Simulation summary

LaCuO2 in P63/mmc; r2SCAN+U; heat of formation -2.57 eV atom⁻¹
Cu₆Mn₁₃Al₅Te₂₄ in C222, #21; r2SCAN+rVV10; heat of formation -0.45 eV atom⁻¹
Y2GaPb5 in P4/mmm; r2SCAN; heat of formation -0.37 eV atom⁻¹
Sc4Hf3O12 in P-1; r2SCAN; heat of formation -3.82 eV atom⁻¹
Cs2K3O in Immm; PBEsol; heat of formation -0.48 eV atom⁻¹
NbTe₃ in Cmcm, #63; vdW-DF3-opt2; heat of formation -0.38 eV atom⁻¹
Cu₃Ge₅P₆ in I4̄3m, #217; r2SCAN+rVV10; heat of formation -0.04 eV atom⁻¹
MnGe₇O₁₆ in Cmmm, #65; HSE06; heat of formation -1.69 eV atom⁻¹
wurtzite SiC; r2SCAN; heat of formation -0.29 eV atom⁻¹ [experimental value: SiC (phase not stated): formation enthalpy = -15 kcal/mol (298 K)]
CaAlZr₆N₈ in P3m1, #156; r2SCAN; heat of formation -1.82 eV atom⁻¹
AgIn₅S₈ in R3̄m, #166, no spin; r2SCAN; heat of formation -0.68 eV atom⁻¹
Mo₈C₁₅O₈N₃Cl₁₆ in C2, #5; r2SCAN+rVV10; heat of formation -0.93 eV atom⁻¹
RhIrS₃ in Pca2₁, #29; r2SCAN+rVV10; heat of formation -0.58 eV atom⁻¹
NaInTe2 in R-3m; r2SCAN; heat of formation -0.71 eV atom⁻¹
Sc2TiO5 in Cmc21; r2SCAN; heat of formation -3.68 eV atom⁻¹
KBaPrTeS₂ in Cmcm, #63; r2SCAN+rVV10; heat of formation -1.97 eV atom⁻¹
Mn₃CoB₄ in Pm, #6; r2SCAN; heat of formation -0.39 eV atom⁻¹
Tm₂AsS in R3̄m, #166; r2SCAN; heat of formation -2.04 eV atom⁻¹
MgAs₂Cl₂ in P3̄m1, #164; r2SCAN+rVV10; heat of formation -1.33 eV atom⁻¹
Sc₂Ru₃Si in P6₃/mmc, #194; r2SCAN; heat of formation -0.62 eV atom⁻¹
Fe₈Co₃Au in P4/mmm, #123; r2SCAN; heat of formation -0.06 eV atom⁻¹
RuMo₂Te₄ in P1̄, #2; r2SCAN+rVV10; heat of formation -0.36 eV atom⁻¹
CeV4O12 in Pbcn; r2SCAN; heat of formation -2.68 eV atom⁻¹
Ra₆TmAc(BO₃)₆ in R3̄, #148; r2SCAN; heat of formation -3.10 eV atom⁻¹
Cs2SrCdBiAs in P4/nmm; r2SCAN+rVV10; heat of formation -0.71 eV atom⁻¹
Mn3Te in Cmcm; r2SCAN; heat of formation -0.12 eV atom⁻¹
Sr₄V₂O₄(Se₂O₅)(SeO₃)₄ in Fdd2, #43; r2SCAN; heat of formation -1.92 eV atom⁻¹
KHf₂SbSe₆ in P3̄1m, #162; r2SCAN; heat of formation -1.28 eV atom⁻¹
MoCu₃Ga₃ in R3̄m, #166; r2SCAN; heat of formation -0.01 eV atom⁻¹
Mn4FeAs4 in I4/m; r2SCAN; heat of formation -0.34 eV atom⁻¹
Bi₁₇Te₂ in R3̄m, #166; r2SCAN+rVV10; heat of formation -0.04 eV atom⁻¹
Ba₄SrFeOs₂O₁₂ in C2/m, #12; r2SCAN+U; heat of formation -2.37 eV atom⁻¹